| Compound | Space group | Functional | Result |
|---|---|---|---|
| La4Bi2AsS | Imma | r²SCAN+rVV10 | ρλ product along the least favorable axis 35.9 ×10⁻¹⁶ Ω m² |
| Cr4Mn3 | I4/mmm | r2SCAN | ρλ product along the least favorable axis 18.5 ×10⁻¹⁶ Ω m² |
| barium monogermanide (BaGe) | Cmcm | r2SCAN | ρλ product along the least favorable axis 239 ×10⁻¹⁶ Ω m² |
| Sc6Rh5Al7 | P63/mcm | r2SCAN | ρλ product along the least favorable axis 40.4 ×10⁻¹⁶ Ω m² |
| Ba2NiCoN2 | Pmmm | r2SCAN | ρλ product along the least favorable axis 126 ×10⁻¹⁶ Ω m² |
| Sc3Ru3SiAs2 | P-62m | r2SCAN | ρλ product along the least favorable axis 174 ×10⁻¹⁶ Ω m² |
| SrLa2Zn | P4mm | r2SCAN | ρλ product along the least favorable axis 37.0 ×10⁻¹⁶ Ω m² |
| FrV2Cl8 | C2/m | r²SCAN+U+rVV10 | ρλ product along the least favorable axis 477 ×10⁻¹⁶ Ω m²; spin polarisation of the current 100 % |
| Mg5ZnGa2 | P63/mmc | r2SCAN | ρλ product along the least favorable axis 28.7 ×10⁻¹⁶ Ω m² |
| Ni4CdP3 | Imm2 | r2SCAN | ρλ product along the least favorable axis 21.3 ×10⁻¹⁶ Ω m² |
| ScPdPtAu | I-4m2 | r2SCAN | ρλ product along the least favorable axis 22.1 ×10⁻¹⁶ Ω m² |
| Y4Bi2PTe | P2/m | r²SCAN+rVV10 | ρλ product along the least favorable axis 30.6 ×10⁻¹⁶ Ω m² |